Calculated properties

Crystal; Symmetry; Case; Functional; Surface energy per unit area [J/m^2]
In₂GaSb₂As (0 1 0) surface; Cm, no. 8; 4.5 Å thin film; DFT (PBE); 0.32